Calculated properties

DFT (r2SCAN) run on CaCu5-type LaCu5 finished: degree of current spin polarization (negative when minority-spin dominated) = 0.00 %, smallest principal plasma frequency = 4.15 eV, maximum directional plasma frequency ω_p,max = 6.58 eV, resistivity × mean free path (ρλ) = 10.2 10⁻¹⁶ Ω m², best-axis resistivity scaling figure of merit ρ_0 × λ = 6.7 10⁻¹⁶ Ω m², resistivity times electron mean free path along the axis where the product is largest = 13.9 10⁻¹⁶ Ω m²
DFT (r2SCAN) run on L21 Co2HfSn finished: degree of current spin polarization (negative when minority-spin dominated) = 100 %, smallest principal plasma frequency = 3.33 eV, maximum directional plasma frequency ω_p,max = 3.33 eV, resistivity × mean free path (ρλ) = 27.6 10⁻¹⁶ Ω m², best-axis resistivity scaling figure of merit ρ_0 × λ = 27.6 10⁻¹⁶ Ω m², resistivity times electron mean free path along the axis where the product is largest = 27.6 10⁻¹⁶ Ω m²